When FeGa2Ge (No. 63) is calculated with r2SCAN, the density is 7.27 g/cm³, the cohesive energy is 3.41 eV/atom and the states at Fermi level is 0.363 per eV per atom.
We ran r2SCAN on N4Sr2TiZn2 (No. 12) and found that its density is 5.09 g/cm³, its energy above competing phases is 168 meV/atom and its cohesive energy is 4.16 eV/atom.
When Ag2HfIrO5 (No. 14) is calculated with r2SCAN, the density is 10.02 g/cm³, the energy above competing phases is 85 meV/atom, the cohesive energy is 5.26 eV/atom and the states at Fermi level is 0.17 per eV per atom.
We ran r2SCAN on CuHfF2 (P-4) and found that its density is 9.03 g/cm³, its energy above competing phases is 128 meV/atom, its cohesive energy is 5.49 eV/atom and its states at Fermi level is 0.23 per eV per atom.
We ran r2SCAN on MnSiTi (No. 62) and found that its density is 5.12 g/cm³, its energy above competing phases is 13 meV/atom, its cohesive energy is 4.85 eV/atom and its states at Fermi level is 0.21 per eV per atom.
When OSeZr (No. 62) is calculated with r2SCAN+rVV10, the density is 5.65 g/cm³ and the cohesive energy is 6.49 eV/atom.
When F5GeISc (No. 8) is calculated with r2SCAN+rVV10, the density is 3.23 g/cm³, the energy above competing phases is 135 meV/atom and the cohesive energy is 4.67 eV/atom.
We ran r2SCAN on Mo2N3Y (No. 63) and found that its density is 7.09 g/cm³, its energy above competing phases is 354 meV/atom, its cohesive energy is 5.66 eV/atom and its states at Fermi level is 0.34 per eV per atom.
We ran r2SCAN on Sr3Ca5Mn8O24 (Pmc21) and found that its density is 5.09 g/cm³, its energy above competing phases is 24 meV/atom and its cohesive energy is 5.35 eV/atom.
When ZnAl2SnO5 (Pca21) is calculated with r2SCAN+rVV10, the density is 5.27 g/cm³, the energy above competing phases is 92 meV/atom and the cohesive energy is 5.51 eV/atom.
We ran r2SCAN+rVV10 on Sb2Sn3Te6 (No. 166) and found that its density is 6.40 g/cm³, its energy above competing phases is 2 meV/atom and its cohesive energy is 3.03 eV/atom.
When F3H3InN (No. 161) is calculated with r2SCAN, the density is 4.33 g/cm³ and the cohesive energy is 3.73 eV/atom.